Calculated properties

formula	symmetry	case	method	max. atomic spin moment ms [μ_B]	energy difference ΔE with respect to the FM-initialised solution [meV per Mn atom]
PbMnWO6	P312, trigonal	magnetic ordering: 90° spiral	LDA+U	2.665	0.557